Calculations on CGe3Pb2 [#8] (at a pressure of 4 GPa) with DFT-r2SCAN (remark: without LO-TO splitting) yield a highest phonon wavenumber at q = 0 (without LO–TO splitting) of 639 cm^-1.
Calculations on As4Ba3Cu2Mg2 [#164] with DFT-PBEsol (remark: without LO-TO splitting) yield a highest phonon wavenumber at q = 0 (without LO–TO splitting) of 280 cm^-1.
Calculations on MoS3Se5W3 [#156] (at a pressure of 1.5 GPa) with PET-MAD-S 1.6+D3(BJ) (machine-learned potential) (remark: without LO-TO splitting) yield a highest phonon wavenumber at q = 0 (without LO–TO splitting) of 418 cm^-1.
Calculations on CrNZr2 [#166] with DFT-r2SCAN (remark: without LO-TO splitting) yield a highest phonon wavenumber at q = 0 (without LO–TO splitting) of 490 cm^-1.